DFT results

| crystal | space group | theory | formation energy [eV atom⁻¹] |
|---|---|---|---|
| caesium magnesium bromide | #221 | r²SCAN | -1.86 |
| Sn3TeS5 | #24 | r²SCAN+rVV10 | -0.36 |